First-principles data

At the PBEsol ΔSCF on r2SCAN+rVV10 geometries level, a surface Hf atom (bonded to 6 O, and to N of the adsorbate; 1.1 Å below the adsorbate-free surface's top heavy atom) beside the adsorbed product of the step O-Hf(C5H5)(NMe2)2* + H2O → O-Hf(C5H5)(NMe2)(OH)* + HNMe2 (earlier: HfCp(NMe2)3 binds at O-H and loses NMe2 as HNMe2) on hydroxylated monoclinic HfO2(001), with 7.6 bridging OH per nm² (coverage 0.95 per nm²) (remark: its lab check passed, but had no case like this; the product may have lower forms; less sure for a transition metal in a compound) shows a core-level Hf 4f7/2 binding-energy shift (relative to the substrate's own line) of 0.13 eV.